Calculated properties

SevenNet-0+D3(BJ) (machine-learned potential) gives CdAl4Se7 (C2/c) a lowest zone-centre optic mode frequency (negative when imaginary) of -35.29 1/cm.